the reaction EtCpH* → (EtCp)* + H* on Ru(10-11) (EtCpH: 1-ethylcyclopentadiene) was studied in rev-vdW-DF2 (remark: not checked against measurements), where its reaction energy (each species adsorbed separately) equals -0.65 eV.
Within rev-vdW-DF2, the reaction Ti(CH3CH(CH3)O)2(NH)* → Ti(CH3CH(CH3)O)2* + NH* on N/Ti-terminated TiN(100) (remark: this method puts whole depositions too far uphill) is found to have a reaction energy (each species adsorbed separately) of 1.79 eV.
Within rev-vdW-DF2, the elementary step CHCC* → CHC* + C* on the silicon-terminated (011) surface of PtSi (indexed with b < a < c) (remark: not checked against measurements) is found to have a reaction energy (each species adsorbed separately) of 1.38 eV.
Within ωB97M-V//r2SCAN+rVV10, the reaction [C6H4N3]* + Ru(tmm)(CO)3 → [C6H4N3]Ru(tmm)(CO)2* + CO (Ru(tmm)(CO)3 = tricarbonyl(trimethylenemethane)ruthenium) at a full inhibitor layer of benzotriazole (bound by benzotriazole + OH* → C6H4N3* + H2O; 2.1 per nm²), less one molecule per cell, on a-SiO2 with an OH site density of 4.1 sites/nm² (1.45 nm² of surface per supercell) (remark: not checked against measurements; one patch of a glass that a learned potential made; the reference layer relaxed to a lower form; the slab has a lower form) is found to have a reaction energy (from the separated reactants to the adsorbed products) of 0.41 eV and a reaction energy (from the separated reactants to the separated products) of 0.61 eV.
chlorine transfer from adsorbed bis(cyclopentadienyl)scandium chloride to adsorbed AlH2 giving surface-bound ScCp2 and AlH2Cl on Al3Sc(111) terminated by aluminum and scandium was studied in optB88-vdW//rev-vdW-DF2 (remark: this method puts whole depositions too far uphill), where its reaction energy (each species adsorbed separately) equals 0.43 eV.
Within optB88-vdW//rev-vdW-DF2, AlClF2* → AlClF* + F* on the Al-terminated Al3Ta(110) surface (remark: this method puts whole depositions too far uphill) is found to have a reaction energy (each species adsorbed separately) of 0.81 eV.
The etch step *MoO2 + *Cl → MoO2Cl(g) (the Mo is an adatom, and takes Cl from the terrace) on Mo(110) with 0.9 Cl per nm² on its terrace (1.12 nm² cell) was studied in RPBE//r2SCAN+rVV10 (remark: not checked against measurements; the open-shell product is less sure), where its reaction energy (to the separated products) equals 4.17 eV, its desorption energy of the gaseous product equals 3.44 eV and its desorption energy of the gaseous product (from its lowest adsorbed form found) equals 3.75 eV.
Within HSE06-D3(BJ)//r2SCAN+rVV10, the reaction O-H* + Mo(cht)(CO)3 → O-Mo(CO)3(cht·H)* (Mo(cht)(CO)3 = tricarbonyl(cycloheptatriene)molybdenum) on a-TiO2 with an OH site density of 4.1 sites/nm² (1.46 nm² of surface per supercell) (remark: not checked against measurements; one patch of a glass that a learned potential made) is found to have a reaction energy (from the separated reactants to the adsorbed products) of -1.01 eV.
Within rev-vdW-DF2 on r2SCAN+rVV10 geometries, the reaction Si-O + H2 → Si-H + H-O of one molecule with one Si-O bond in organosilica glass (SiCOH) with Si:CH3 = 3:2 (model composition Si27C18O45H54) (site selected as typical, Si–O distance 1.64 Å, first shell of 3 O and 1 C for the attacked Si and 2 Si for the leaving O, Si–O–Si = 138°) (remark: the same calculation in r2SCAN+rVV10 missed its lab check on reaction energies; the glass is a bond-switching model) is found to have a reaction energy (from the free gas and the empty glass, negative if favourable) of 1.09 eV.
Within RPBE//rev-vdW-DF2, the reaction Ti(N(CH3)2)Cl2* → TiCl2* + N(CH3)2* on Si/Ti-terminated C54-TiSi2(131) (axes a < b < c) (remark: this method puts whole depositions too far uphill) is found to have a reaction energy (each species adsorbed separately) of 0.06 eV.
Within optB88-vdW//rev-vdW-DF2, the reaction SiN(CH3)2* → N(CH3)2* + Si* on Si-terminated TiSi(210) (axes b < c < a) (remark: not checked against measurements) is found to have a reaction energy (each species adsorbed separately) of 0.39 eV.
The reaction [S]* + Ta(NMe2)5 → NMe2* + [S]Ta(NMe2)4* (Ta(NMe2)5 = pentakis(dimethylamido)tantalum) at a full inhibitor layer of butanethiol (bound by BuSH → C4H9* + S* + ½ H2; 2.7 per nm²), less one molecule per cell, on bare W(110) surface (1.48 nm² of surface per supercell) was studied in r2SCAN+rVV10 (remark: not checked against measurements), where its reaction energy (from the separated reactants to the adsorbed products) equals -0.16 eV.
CH3 transfer from adsorbed Al(Me-amd)(CH3) to the Al/Co-terminated CoAl(110) surface to form adsorbed Al(Me-amd) (Me-amd: N,N'-dimethylacetamidinate) was studied in r2SCAN+rVV10//rev-vdW-DF2 (remark: this method puts whole depositions too far uphill; the slab's lower magnetic state isn't used), where its reaction energy (each species adsorbed separately) equals -0.40 eV.
Within RPBE//rev-vdW-DF2, the decomposition of adsorbed BH2N(C(CH3)(NCH3))(CH3) to adsorbed N,N'-dimethylacetamidinate and adsorbed BH2 over Rh(111) (Me-amd: N,N'-dimethylacetamidinate) (remark: not checked against measurements) is found to have a reaction energy (each species adsorbed separately) of 0.22 eV.
the reaction Ti(C2H4)Cl3* → TiCl3* + C2H4* on Al-terminated γ-TiAl(110) was studied in r2SCAN+rVV10//rev-vdW-DF2 (remark: this method puts whole depositions too far uphill; the energy of spin polarization is rev-vdW-DF2's; the slab's lower magnetic state isn't used), where its reaction energy (each species adsorbed separately) equals 0.56 eV.
Within optB88-vdW//rev-vdW-DF2, the reaction CCHCH2CCCH2CH2CO* + O* → CCHCHCCCH2CH2CO* + OH* on the Ir(211) surface (remark: not checked against measurements) is found to have a reaction energy (each species adsorbed separately) of -0.32 eV.
C5H7O2* (acac) → CH3CCHC(CH3)O* + O* on mixed Al/Ni-terminated NiAl(110) (acac: acetylacetonate) was studied in optB88-vdW//rev-vdW-DF2 (remark: not checked against measurements), where its reaction energy (each species adsorbed separately) equals -0.11 eV.
CH2CHCH2* → CH2CH* + CH2* on Si-terminated NiSi2(111) was studied in RPBE//rev-vdW-DF2 (remark: not checked against measurements), where its reaction energy (each species adsorbed separately) equals 0.71 eV.
Within optB88-vdW//r2SCAN+rVV10, the reaction aniline → NHPh* + H* (by N-H scission) on OH-terminated a-MoO3 (4.1 OH/nm²) as a model for molybdenum native oxide (1.46 nm² of surface per supercell) (remark: not checked against measurements; one patch of a glass that a learned potential made) is found to have a reaction energy (from the separated reactants to the adsorbed products) of -0.59 eV.
the reaction Ta(NH3)* → Ta(NH2)* + H* on N-terminated ε-TaN(10-11) was studied in RPBE//rev-vdW-DF2 (remark: this method puts whole depositions too far uphill), where its reaction energy (each species adsorbed separately) equals -1.19 eV.
The reaction Cl* + H* → HCl(g) (recombinative desorption) with one atom from each of two neighbouring top atoms that aren't dimerised (SiH-Cl and SiH-H) on Si(001)-2×1, otherwise covered with H, at +3.0% in-plane strain (slab model with a 2.51 nm² lateral cell) was studied in HSE06-D3(BJ)//r2SCAN+rVV10 (remark: not checked against measurements), where its reaction energy (to the separated products) equals 0.99 eV, its reaction energy (to the adsorbed products, before desorption) equals 0.83 eV and its desorption energy of the gaseous product equals 0.16 eV.
Within RPBE//rev-vdW-DF2, the reaction CH2NH* → CH2* + NH* on Mo/Si-terminated tetragonal MoSi2(110) (remark: not checked against measurements) is found to have a reaction energy (each species adsorbed separately) of -0.56 eV.
MoO2(HCl)NCl* → MoO2NCl* + HCl* on the Mo/N-terminated β-Mo2N(001) surface was studied in RPBE//rev-vdW-DF2 (remark: this method puts whole depositions too far uphill), where its reaction energy (each species adsorbed separately) equals 0.06 eV.
Within RPBE//r2SCAN+rVV10, the reaction Hf(NMe2)3* → Hf(NMe2)2* + NMe2* (further dissociation; following Hf(NMe2)4 → Hf(NMe2)3* + NMe2*; the grafted Hf is bonded to one N of the surface) on bare β-Si3N4(0001) (slab model with a 1.50 nm² lateral cell) (remark: not checked against measurements; other bonds change too; the initial surface has a lower form) is found to have a reaction energy of 0.68 eV.